First-principles data

Formula & Symmetry & Theory & Average distance from the O site to its 6 nearest neighbors [Å] \\
\hline
Ca$_{4}$F$_{4}$OS & C2/m, #12 & r²SCAN & 2.597 \\